Simulation summary

Crystal, Space group, Theory, Electron effective mass m* [m_0]
trigonal FPSi, "P3m1, #156", r2SCAN+rVV10, 0.33
U3O7F, Amm2, r2SCAN+U, 6.90